When Ni3InSn2 (R32) is calculated with DFT (r2SCAN) (remark: doubtful), the ΔE_mix vs. P63/mmc NiSn and P63/mmc NiIn is -8.280 meV atom⁻¹.